CH₃C(O)N adsorbed on the Co (0001) facet by rev-vdW-DF2 -> d_min(N–Co), adsorbate N to surface Co 1.92 Å, d_min(O–Co), adsorbate O to surface Co 2.02 Å, longest C–H bond in the adsorbed species 1.10 Å, intramolecular C–C bond length of the adsorbed species 1.50 Å, C–N bond length in the adsorbate 1.35 Å, C–O bond length in the adsorbate 1.28 Å